Computed values

According to PBEsol ΔSCF on r²SCAN+rVV10 geometries, a Zr atom (in C8H25N4Zr; bonded to 4 N, and to 2 O of the surface) of reacted Zr(NMe2)4 (turned into C8H25N4Zr (with H from the slab, on Ga and O)) on a-InGaZnO4 (6.9 OH/nm²) (adsorbed at an areal density of 0.86/nm²) (remark: not checked against measurements; one small patch, and a learned potential made the glass; the surface is metastable, as it has a lower form; other products may be lower; less sure for a transition metal in a compound) has a core-level Zr 3d5/2 binding-energy shift (relative to Zr bonded to 4 N in gaseous Zr(NMe2)4) of 0.29 eV.